Compound & Symmetry & Theory & Volume [Å³ per atom] \\
\hline
Na2ScCl5 (sodium scandium chloride) & P4/mmm & PET-OMat-S (machine-learned potential) & 30.3 \\